* NbTaO5 (#26): PBEsol (remark: doubtful) hole mass (harmonic mean over directions) 4.824 m_e